Computed values

HSE06 ΔSCF on r2SCAN+rVV10 geometries gives a C atom (in C5H8O2; bonded to 3 H and C; one of 2 alike) of reacted acetylacetone (enol) (turned into C6H11O2 (with CH3 from the slab, on Si)) on a-SiO2 with 2.1 OSiMe3/nm² and 2.1 OH/nm² (adsorbed at an areal density of 0.69/nm²) (remark: its lab check passed, but had no case like this; one small patch, and a learned potential made the glass; the surface is metastable, as it has a lower form; other products may be lower) a C 1s core ionization energy (relative to the vacuum level of the surface with no adsorbate, calibrated using one experimental peak) of 289.47 eV.

HSE06 ΔSCF on r2SCAN+rVV10 geometries gives a C atom (bonded to H and 2 C; one of 4 alike) of intact adsorbed HfCp(NMe2)3 on ZnO(0001) (wurtzite, hydroxylated, 5.6 bridging OH/nm²) (adsorbed at an areal density of 0.92/nm²) (remark: its lab check passed, but had no case like this; the slab has an unscreened polarization field; partly dissociated, with a bond stretched by over 18%; the slab's own field lowers the top's lines by roughly 0.2 eV against the substrate's; a bond of the surface opens) a C 1s core ionization energy (relative to the vacuum level of the surface with no adsorbate, calibrated using one experimental peak) of 286.22 eV.

r2SCAN ΔSCF on r2SCAN+rVV10 geometries gives a C atom (bonded to 3 H and Si; one of 3 alike) of intact adsorbed SiHMe3 on pristine monoclinic HfO2(-111) (adsorbed at an areal density of 0.76/nm²) (remark: its lab check passed, but had no case like this) a C 1s core ionization energy (relative to the vacuum level of the surface with no adsorbate, calibrated using one experimental peak) of 289.75 eV.

RPBE ΔSCF on r2SCAN+rVV10 geometries predicts that a C atom (bonded to 3 H and O; C-O 1.42 Å; one of 2 alike) of intact adsorbed Al(OMe)3 on clean Cu(111) (adsorbed at an areal density of 1.14/nm²) (remark: its lab check passed, but had no case like this) has a C 1s binding energy (referenced to the Fermi level, calibrated to one measured line) of 285.75 eV.

PBEsol ΔSCF on r2SCAN+rVV10 geometries gives a C atom (in C5H5Mg; bonded to H and 2 C, and to Si of the surface; one of 2 alike) of reacted MgCp2 (split into C5H5Mg (on N and Si) and C5H5 (on Si)) on bare β-Si3N4 (0001) surface (adsorbed at an areal density of 0.67/nm²) (remark: its lab check passed, but had no case like this; the surface is metastable, as it has a lower form; other products may be lower) a C 1s core ionization energy (relative to the vacuum level of the surface with no adsorbate, calibrated using one experimental peak) of 290.25 eV.

r2SCAN ΔSCF on r2SCAN+rVV10 geometries gives a C atom (in C9H17HfN2; bonded to 3 H and N; one of 4 alike) of reacted HfCp(NMe2)3 (split into C9H17HfN2 (on Ge) and C2H6N (on Si)) on bare Si0.5Ge0.5(100) slab with surface dimers buckled in a p(2 × 2) pattern (adsorbed at an areal density of 0.82/nm²) (remark: its lab check passed, but had no case like this; one random arrangement of the alloy; other products may be lower) a C 1s core ionization energy (relative to the vacuum level of the surface with no adsorbate, calibrated using one experimental peak) of 291.12 eV.

r2SCAN ΔSCF on r2SCAN+rVV10 geometries gives a C atom (bonded to H, 2 C and Ru; one of 7 alike) of intact adsorbed Ru(EtCp)2 on hydroxylated m-ZrO2(-111) slab with 4.5 bridge-bonded OH per nm² of surface (adsorbed at an areal density of 0.75/nm²) (remark: its lab check passed, but had no case like this) a C 1s core ionization energy (relative to the vacuum level of the surface with no adsorbate, calibrated using one experimental peak) of 289.35 eV.